ScS (No. 194) / r2SCAN meta-GGA / unit-cell parameter a 3.615 Å / c lattice constant 6.369 Å / density 3.548 g/cm^3 / mean nearest-neighbor separation 2.625 Å / average distance from S to its 6 nearest neighbors 2.625 Å; vs experiment: ScS (Fm-3m): density 3.66 g/cm³ (x-ray)
NbCu5 (No. 216), P = 6 GPa / r2SCAN meta-GGA / unit-cell parameter a 6.648 Å / density 9.283 g/cm^3 / mean nearest-neighbor separation 2.481 Å / mean distance between the Cu site and its first-shell neighbors 2.525 Å
TiTaAlC (No. 187) / r2SCAN meta-GGA / unit-cell parameter a 3.057 Å / c lattice constant 13.84 Å / density 7.943 g/cm^3 / mean nearest-neighbor separation 2.310 Å
AuZn2Ga (No. 123) / r2SCAN meta-GGA / unit-cell parameter a 3.511 Å / c lattice constant 5.178 Å / density 10.34 g/cm^3 / mean nearest-neighbor separation 2.587 Å
Sc4Zn3Al (No. 166) / r2SCAN meta-GGA / unit-cell parameter a 4.729 Å / c lattice constant 23.17 Å / density 4.474 g/cm^3 / mean nearest-neighbor separation 2.866 Å
ZnS (No. 160), +4.5% biaxial strain parallel to (0001) / HSE06 hybrid DFT / unit-cell parameter a 4.008 Å / c lattice constant 36.66 Å / density 3.808 g/cm^3 / mean nearest-neighbor separation 2.358 Å / distance from sulfur to the closest atom in its first coordination shell 2.357 Å / longest S bond length in the first coordination shell 2.418 Å; vs experiment: unstrained ZnS (12R, R3m): a = 3.82, c = 37.44 Å (hexagonal axes); unstrained ZnS (phase not stated): density 3980 kg/m³ (298 K)
KAlTe2 (No. 140) / r2SCAN meta-GGA / unit-cell parameter a 8.673 Å / c lattice constant 6.967 Å / density 4.072 g/cm^3 / mean nearest-neighbor separation 2.859 Å
HfSnO4 (No. 14) / r2SCAN meta-GGA / unit-cell parameter a 5.777 Å / b 4.790 Å / c lattice constant 5.762 Å / density 8.128 g/cm^3 / mean nearest-neighbor separation 2.064 Å / cell angle beta (conventional cell) 112.2 degrees